First-principles data

With r2SCAN with semicore states, we obtain for an O atom (bonded to 2 Ga and 1 Zn at 1.81 to 1.94 Å) (the lower in coupling of 2 such) in amorphous Ga-Zn mixed oxide with a molar Ga-to-Zn ratio of 5:1 (pristine structure from quench run 5) (remark: such values missed their lab check; a learned potential made the glass; the sign means little, as η is near 1) a ¹⁷O quadrupole coupling C_Q (eQV_zz/h) of 4.87 MHz. Calculations on an O atom (bonded to 2 In and 1 Ga; 2.87 Å from the defect) at interstitial H (charge -1; as H on metal; nearest metals Ga at 1.5 Å, Ga at 2.7 Å, Ga at 2.9 Å, In at 3.2 Å and Ga at 3.3 Å) in amorphous In-Ga oxide (In:Ga = 1:5) with r²SCAN (remark: such values missed their lab check; a learned potential made the glass; usually not the lowest form at this charge; includes a lasting rearrangement of the glass) yield a ¹⁷O quadrupole coupling C_Q (eQV_zz/h) of 4.72 MHz and a η_Q of 0.62. Calculations on an O atom (bonded to 2 In, 1 Ga and 1 Zn; 3.93 Å from the defect) at an O vacancy (charge +2; the missing O was bonded to 2 In and 1 Zn; nearest metals In at 2.3 Å, Zn at 2.6 Å, Zn at 2.8 Å, In at 2.9 Å and Zn at 3.2 Å) in amorphous In-Ga-Zn oxide (In:Ga:Zn = 2:1:2) with LAK on r2SCAN geometries (remark: such values missed their lab check; a learned potential made the glass) yield a ¹⁷O quadrupole coupling C_Q (eQV_zz/h) of -1.55 MHz. Calculations on an O atom (bonded to 2 In and 1 Zn; 3.79 Å from the defect) at two interstitial H from a split H2 (charge 0; as one H on metal and a hydroxyl; the metals nearest to either H are Zn at 1.7 Å, Zn at 1.8 Å, Zn at 2.2 Å, In at 2.6 Å and In at 2.8 Å) in amorphous multicomponent oxide with In, Ga and Zn cations in a mole ratio of 2:1:3 with LAK on r2SCAN geometries (remark: such values missed their lab check; a learned potential made the glass; the sign means little, as η is near 1) yield a ¹⁷O quadrupole coupling C_Q (eQV_zz/h) of 4.27 MHz.